With DD-r2SCANH, we obtain for sodium orthophosphate (Pmn21) a calculated electronic band gap of 8.76 eV.
Calculations on barium nickel trioxide (P63cm) with DD-r2SCANH with spin-orbit coupling yield a calculated electronic band gap of 3.63 eV.
With HSE06, we obtain for CaB2C6 (Amm2) a calculated electronic band gap of 0.94 eV.
With DD-RSH-CAM with spin-orbit coupling, we obtain for ZnIn2GeN4 (I-42m) a calculated electronic band gap of 1.65 eV.
With r2SCANh, we obtain for LuGaO3 (P63cm) a calculated electronic band gap of 4.37 eV.
Calculations on Ba(ClO4)2 (Fddd) with DD-RSH-CAM with spin-orbit coupling yield a calculated electronic band gap of 11.15 eV.
With r2SCAN, we obtain for κ-Hf9Mo4Co a calculated electronic band gap of 0.00 eV.
Calculations on YAlSe3 (Cmcm) with r2SCAN+rVV10 yield a calculated electronic band gap of 1.08 eV.
Calculations on CaNb4O6 (P4/mmm) with HSE06 yield a calculated electronic band gap of 0.00 eV.
Calculations on Cd3BeS4 (I-42m) with HSE06 with spin-orbit coupling yield a calculated electronic band gap of 2.69 eV.
With an optimally tuned hybrid with spin-orbit coupling, we obtain for Ag2InGaTe2Se2 (C2) a calculated electronic band gap of 1.23 eV.
With HSE06, we obtain for Mg3Ga2P4 (C2/c) a calculated electronic band gap of 1.34 eV.
With HSE06, we obtain for K2CuVS4 (Fddd) a calculated electronic band gap of 2.30 eV.
Experiment gives Sc3CoC4 (Immm) a band gap of 0 eV (a metal, no gap). Calculations on Sc3CoC4 (Immm) with r2SCAN yield a calculated electronic band gap of 0.00 eV.
Calculations on Nd3Cu3Sb4 (I-43d) with HSEsol (remark: 4f levels left out) yield a calculated electronic band gap of 0.43 eV.
Calculations on Y4NiAg (F-43m) with r2SCAN yield a calculated electronic band gap of 0.00 eV.